DFT results

DFT (LDA) run on Ni3Ba (space group R-3m), +2% uniaxial strain along [0001], other dimensions held finished: density of states within about 0.2 eV of the Fermi level = 0.887 states/eV per atom, mean Fermi velocity = 2.837 10⁵ m/s, energy relative to the unstrained cell = 2.627 meV/atom, uniaxial stress, positive in tension = 2.670 GPa
DFT-r2SCAN run on GaAgRhIr (space group F-43m) finished: density of states within about 0.2 eV of the Fermi level = 0.910 states/eV per atom, mean Fermi velocity = 3.993 10⁵ m/s
r²SCAN+rVV10 run on Ti2N (space group P-3m1), +1.2% shear strain between [11-20] and [1-100] finished: density of states within about 0.2 eV of the Fermi level = 0.945 states/eV per atom, mean Fermi velocity = 2.346 10⁵ m/s, energy relative to the unstrained cell = 0.870 meV/atom, shear stress = 1.921 GPa
PBEsol+SOC run on Co3Ni2Rh (space group P4/mmm) finished: density of states within about 0.2 eV of the Fermi level = 1.371 states/eV per atom, largest spin moment on one atom = 1.727 μB, largest orbital moment on one atom, in size = 0.096 μB
DFT-HSE06 run on IrLa2Ca (space group R-3m) finished: density of states within about 0.2 eV of the Fermi level = 0.729 states/eV per atom, mean Fermi velocity = 3.841 10⁵ m/s, shear modulus (Hill average) = 11.34 GPa, Young's modulus (Hill average) = 29.58 GPa, elastic constant C11 = 57.21 GPa, elastic constant C12 = 20.50 GPa
HSE12s run on La2Pd2PBiO2 (space group P4mm), at 10 GPa finished: density of states within about 0.2 eV of the Fermi level = 0.319 states/eV per atom
HISS+SOC run on Hf3SnCGe3 (space group P3m1), on the lattice of SnPb3CGe3 finished: density of states within about 0.2 eV of the Fermi level = 0.123 states/eV per atom
DFT-r2SCAN run on Sn4SSe2Te (space group R3m), on the lattice of Ge4SSe2Te finished: density of states within about 0.2 eV of the Fermi level = 0.146 states/eV per atom
r²SCAN+SOC run on B2 MnNi, +4.5% uniaxial strain along [111], other dimensions held finished: density of states within about 0.2 eV of the Fermi level = 0.512 states/eV per atom, largest spin moment on one atom = 3.899 μB, largest orbital moment on one atom, in size = 0.049 μB
r²SCAN+D3(BJ) run on GaCu2AgS4 (space group I-42m) finished: density of states within about 0.2 eV of the Fermi level = 0.695 states/eV per atom
WC run on Au2Mg2Sr2Si3Ge (space group C2) finished: density of states within about 0.2 eV of the Fermi level = 0.247 states/eV per atom
PBEsol+D3(BJ)+SOC run on ZnAl3Sr2 (space group R-3m) finished: density of states within about 0.2 eV of the Fermi level = 0.568 states/eV per atom
DFT (LDA) run on NiPdCaP2 (space group I-4m2) finished: density of states within about 0.2 eV of the Fermi level = 0.427 states/eV per atom
DFT (LDA) run on Pt2Rh (space group P-3m1) finished: density of states within about 0.2 eV of the Fermi level = 1.726 states/eV per atom, mean Fermi velocity = 3.813 10⁵ m/s
DFT-HSE06 run on La3AgAl3Ge2 (space group P-62m) finished: density of states within about 0.2 eV of the Fermi level = 0.402 states/eV per atom
DFT (LDA) run on VS2 (space group R3m), -1.2% uniaxial strain along [1-100] finished: density of states within about 0.2 eV of the Fermi level = 1.012 states/eV per atom, mean Fermi velocity = 1.979 10⁵ m/s, largest spin moment on one atom = 0.000 μB
DFT-PBEsol run on LaN2 (space group C2/c) finished: density of states within about 0.2 eV of the Fermi level = 0.486 states/eV per atom, Drude plasma energy (mean over directions) = 5.000 eV, resistivity times mean free path, ρλ (mean over directions) = 10.85 10⁻¹⁶ Ω m²
DFT-PBEsol run on Al3Fe4Si (space group P4/mmm) finished: density of states within about 0.2 eV of the Fermi level = 0.992 states/eV per atom, spin polarisation near the Fermi level = -47.90 %, shear modulus (Hill average) = 123.7 GPa, Young's modulus (Hill average) = 309.2 GPa, elastic constant C11 = 329.9 GPa, elastic constant C12 = 151.6 GPa
PBEsol+SOC run on MgLa2YN (space group P4/mmm) finished: density of states within about 0.2 eV of the Fermi level = 1.142 states/eV per atom
OFR2 run on D022 TaAl3 (space group I4/mmm), +1.5% shear strain between [100] and [001] finished: density of states within about 0.2 eV of the Fermi level = 0.160 states/eV per atom, mean Fermi velocity = 3.229 10⁵ m/s, energy relative to the unstrained cell = 1.227 meV/atom, shear stress = 1.703 GPa
r²SCAN-L run on AlGaHf (space group P4/nmm) finished: density of states within about 0.2 eV of the Fermi level = 0.388 states/eV per atom
BEEF-vdW run on HfSeTe (space group P3m1), at 6 GPa finished: density of states within about 0.2 eV of the Fermi level = 0.266 states/eV per atom
DFT-PBEsol run on VO3 (space group P6322) finished: density of states within about 0.2 eV of the Fermi level = 0.348 states/eV per atom, spin polarisation near the Fermi level = -96.79 %, largest spin moment on one atom = 0.364 μB
r²SCAN+D3(BJ)+SOC run on Pt2SnSe6 (space group P-3m1), +1.5% biaxial strain in the (0001) plane finished: density of states within about 0.2 eV of the Fermi level = 0.105 states/eV per atom, energy relative to the unstrained cell = 5.058 meV/atom, mean in-plane stress, positive in tension = 2.326 GPa